[HSE06 hybrid DFT] monoclinic HfO2 in P21/c, Lu on Hf's site next to Nb on Hf's site, charge -1, spin 1/2, about C1 symmetry, nucleus: Hf with 7 O at 2.01 to 2.27 Å, 3.4 Å from the atom with the most spin (remark: hardly checked against measurements for such a metal; the isotropic part lacks core polarization): principal component of A(¹⁷⁷Hf) with the smallest absolute value = 5.26 MHz, intermediate-magnitude principal value of the ¹⁷⁷Hf hyperfine tensor = 5.97 MHz, hafnium-177 hyperfine interaction tensor eigenvalue farthest from zero = 7.16 MHz